orthorhombic tridymite (SiO2) [C2221], (110) surface, 13.2 Å film by DFT (PBE) → γ_surf 1.74 J/m² [measured: SiO2 (phase not stated): mean surface energy = 0.287 J/m² (surface free energy in vacuo)]
ScMnNi2P2 [Pmc21] by PET-OMat-S (machine-learned potential) → enthalpy of formation -0.84 eV atom⁻¹
Hf4CN3 [Pm-3m], substitutional germanium on the carbon site, 1/4 substitution by optB88-vdW (remark: doubtful: it includes the strain energy of another functional's geometry) → substitutional energy 5.15 eV
ThCr2Si2-type LaCo2P2 [I4/mmm] by DFT (PBEsol) → atomic volume 15.5 Å³ per atom
4H-SnS2 [P63mc], sheet, 1 layer by PBEsol+D3 → cleavage energy Ecl 0.42 J/m²
TiMoN2 [P-3m1] by MACE-MPA-0 (machine-learned potential) → atomic volume 9.9 Å³ per atom
MoPt2-type VPt2, (001) slab, t_film = 8.4 Å by r2SCAN+rVV10 → electronic density of states near the Fermi level (within about 0.2 eV) 1.237 states/eV per atom
In2NP [P3m1], (11-20) slab, t_film = 3.8 Å by DFT (PBEsol) → ionisation energy 5.39 eV
MoSSe [P63mc], atomically thin sheet, 2-layer slab by PBE+D3(BJ) → cleavage energy Ecl 0.61 J/m²
Ga4AlBi5 [Imm2] by DFT (PBEsol) → arithmetic mean of the Voigt and Reuss shear moduli 20.31 GPa, aggregate Young's modulus Y (VRH) 52.48 GPa
InGa2SbAs2 [P3m1], neutral antimony vacancy, 24-atom supercell, referenced to the pure elements by DFT (LDA) → ΔEf 2.62 eV
B2 MoW by SCAN → atomic volume 15.5 Å³ per atom
Fe2Ni [P-3m1], substitutional zinc on the iron site, 1/18 substitution by DFT (PBE) → electronic density of states near the Fermi level (within about 0.4 eV) 1.111 states/eV per atom, spin polarization near EF -55.10 %, total magnetic moment per cell 49.93 μB, largest atomic spin magnetic moment 2.583 μB
γ-Ge3N4 [Fd-3m] by DFT (PBEsol) → mass per unit volume 6.528 g/cc, average distance from each atom to its closest neighbor 1.924 Å, cell parameter a 8.230 Å, mean bond length at the Ge site for 4-fold coordination 1.961 Å [measured: density = 6.57 g/cm³ (γ, spinel), a = 8.213 Å (γ, spinel)]
BC2As [Pmm2], neutral carbon antisite on the boron site, 32-atom supercell at +1% (100) epitaxial strain by DFT (PBE) → electronic density of states near the Fermi level (within about 0.4 eV) 0.082 states/eV per atom
brucite (H2MgO2) by r2SCAN+rVV10 → calculated bandgap energy 5.25 eV